Simulation summary

When a parallel bilayer of WS2 on MoS2 in AbA BcB stacking (sites lettered from the bottom, anions in capitals, strained to a common lattice, doped by two symmetric gates, carriers at 300 K, atoms held fixed) is calculated with rev-vdW-DF2 (remark: not checked against measurements), the fraction of the added charge held by layer 1 from the bottom with the stack doped to 0.3×10¹³ electrons per cm² is 0.97, the fraction of the added charge held by layer 2 from the bottom with the stack doped to 0.3×10¹³ electrons per cm² is 0.03, the fraction of the added charge held by layer 1 from the bottom with the stack doped to 1×10¹³ electrons per cm² is 0.94, the fraction of the added charge held by layer 2 from the bottom with the stack doped to 1×10¹³ electrons per cm² is 0.06, the fraction of the added charge held by layer 1 from the bottom with the stack doped to 3×10¹³ electrons per cm² is 0.83 and the fraction of the added charge held by layer 2 from the bottom with the stack doped to 3×10¹³ electrons per cm² is 0.17.